Computed values

Sn on Ga's site with added H near the interface of amorphous SiO2 on β-Ga2O3(-201), distance into β-Ga2O3 from interface 1: 2.6 Å; r2SCAN meta-GGA (remark: one site in one model; includes a wider rearrangement of the stack; not checked against measurements); binding energy (positive if bound) relative to interstitial H 5.2 Å into the β-Ga2O3 (Fermi level at the CBM of β-Ga2O3) 0.17 eV